Computed values

rev-vdW-DF2 gives Si4GeC3 [P3m1, no. 156] (remark: doubtful: it includes the strain energy of another functional's geometry) a ΔH_mix relative to SiC (P63mc) and SiGe (P63mc) of 236.1 meV/atom.
rSCAN predicts that Si2GeC [P3m1, no. 156] (remark: doubtful: it includes the strain energy of another functional's geometry) has a ΔH_mix relative to SiC (P63mc) and SiGe (P63mc) of 530.3 meV/atom.
AM05 predicts that Si4Ge3C [P3m1, no. 156] (remark: doubtful: it includes the strain energy of another functional's geometry) has a ΔH_mix relative to SiC (P63mc) and SiGe (P63mc) of 331.8 meV/atom.